We ran one-shot HSE06 on r2SCAN+rVV10 orbitals and geometries on a free-standing (001) slab of tetragonal (P42/nmc) ZrO2 with 2 cation layers (2 adsorbed H2O per face per 26 Å² surface unit cell, indices based on a 3.6 × 3.6 × 5.2 Å unit cell) (remark: not checked against measurements; it may have no barrier to the lower form; sensitive to the arrangement of H; only metastable) and found that its ionisation energy change ΔIE from the bare film (bulk band-edge reference, two-face average) is -1.66 eV.